{"compound": "InSb", "system": "(110) face, 7.0 Å film", "method": "GGA-PBE", "mean distance to the nearest neighbour [Å]": 2.869, "distance between the film's outermost nuclei [Å]": 5.236, "shortest distance between two atoms [Å]": 2.856}
{"compound": "zinc blende GaBi", "system": "(110) face, 11.2 Å film", "method": "GGA-PBEsol", "mean distance to the nearest neighbour [Å]": 2.729, "distance between the film's outermost nuclei [Å]": 9.486, "shortest distance between two atoms [Å]": 2.710}
{"compound": "orthorhombic W2C", "system": "(001) face, 5.2 Å film", "method": "GGA-PBEsol", "mean distance to the nearest neighbour [Å]": 2.053, "distance between the film's outermost nuclei [Å]": 3.508, "shortest distance between two atoms [Å]": 2.053}
{"compound": "ZrTa2Si6", "space_group": "C222, orthorhombic", "system": "(001) face, 13.4 Å film", "method": "GGA-PBE", "mean distance to the nearest neighbour [Å]": 2.596, "distance between the film's outermost nuclei [Å]": 11.31, "shortest distance between two atoms [Å]": 2.572}
{"compound": "In6Se5S", "space_group": "Cm, monoclinic", "system": "2D sheet, 2 layers", "method": "r2SCAN+D3(BJ)", "mean distance to the nearest neighbour [Å]": 2.614, "height between the outermost atoms [Å]": 13.79, "mean spacing of the layers [Å]": 8.422}
{"compound": "NbAs2", "space_group": "I4/mmm, tetragonal", "system": "(110) face, 4.8 Å film", "method": "GGA-PBEsol", "mean distance to the nearest neighbour [Å]": 2.613, "distance between the film's outermost nuclei [Å]": 2.596, "shortest distance between two atoms [Å]": 2.613}
{"compound": "NbTaC2", "space_group": "P4/mmm, tetragonal", "system": "(110) face, 6.7 Å film", "method": "GGA-PBEsol", "mean distance to the nearest neighbour [Å]": 2.148, "distance between the film's outermost nuclei [Å]": 4.613, "shortest distance between two atoms [Å]": 2.071}
{"compound": "In2AlP3", "space_group": "Imm2, orthorhombic", "system": "(010) face, 12.2 Å film", "method": "GGA-PBEsol", "mean distance to the nearest neighbour [Å]": 2.421, "distance between the film's outermost nuclei [Å]": 10.39, "shortest distance between two atoms [Å]": 2.359}
{"compound": "hcp Ni", "space_group": "P6_3/mmc, hexagonal", "system": "(11-20) face, 3.7 Å film", "method": "GGA-PBE", "mean distance to the nearest neighbour [Å]": 2.339, "distance between the film's outermost nuclei [Å]": 2.296, "shortest distance between two atoms [Å]": 2.295}
{"compound": "Hf2ZrSe6", "space_group": "C2/m, monoclinic", "system": "2D sheet, 3 layers", "method": "PBE+D3(BJ)", "mean distance to the nearest neighbour [Å]": 2.671, "height between the outermost atoms [Å]": 15.34, "mean spacing of the layers [Å]": 6.076}
{"compound": "InGaAlN3", "space_group": "P3m1, trigonal", "system": "(11-20) face, 8.2 Å film", "method": "GGA-PBE", "mean distance to the nearest neighbour [Å]": 1.924, "distance between the film's outermost nuclei [Å]": 7.240, "shortest distance between two atoms [Å]": 1.799}
{"compound": "rhombohedral GeTe", "system": "(11-20) face, 12.5 Å film", "method": "GGA-PBEsol", "mean distance to the nearest neighbour [Å]": 2.789, "distance between the film's outermost nuclei [Å]": 10.61, "shortest distance between two atoms [Å]": 2.780}